Calculated properties

clean (111) surface of iridium, C atom (in C10H9Co2O4; bonded to 2 C and 2 Co) of reacted dicobalt hexacarbonyl tert-butylacetylene (split into C10H9Co2O4 (on Ir), 2 × CO (on Ir) and H (on Ir)), coverage 0.63 per nm²; r²SCAN+rVV10 (remark: other products may be lower); shortest C–C bond length: 1.41 Å; largest bond length d(C–C): 1.53 Å; interatomic distance between bonded C and Co atoms: 1.98 Å; vertical offset Δz from the highest non-H atom of the pre-adsorption surface: 2.7 Å
hydroxylated monoclinic ZrO2(-111) surface (4.5 bridging OH/nm²), C atom (in C11H19O2; bonded to 4 C; one of 2 alike) of reacted 2,2,6,6-tetramethyl-3,5-heptanedione (enol) (split into C11H19O2 (on Zr) and H (on O)), coverage 0.56 per nm²; r²SCAN+rVV10 (remark: other products may be lower); shortest C–C bond length: 1.53 Å; largest bond length d(C–C): 1.54 Å; vertical offset Δz from the highest non-H atom of the pre-adsorption surface: 2.9 Å